RbMg4Sb3 (P4/mmm) by SevenNet-0 (machine-learned potential) → bulk modulus 18 GPa
KHCO3 (P-1) by DFT-r2SCAN → formation energy -1.65 eV per atom
Ag3TeSe4 (C2/m) by DFT-PBEsol → formation energy -0.04 eV per atom
Pb2Cd2SSe3 (Cm), at 4.5 GPa by sX-LDA → calculated band gap 0.73 eV
W3TiC2Ge2 (P3m1) by DFT (LDA) → formation energy -0.25 eV per atom
CdNbPt2 (P4/mmm), same cell size and shape as MgNbPt2 by DFT-PBEsol (remark: doubtful) → mean Fermi velocity 6.044 10⁵ m/s
NaLiWO4 (I-4) by DFT-r2SCAN (remark: doubtful) → hole mass (harmonic mean over directions) 6.377 m_e
WLi6 (Fm-3m) by PET-OMAD-S (machine-learned potential) → bulk modulus 25 GPa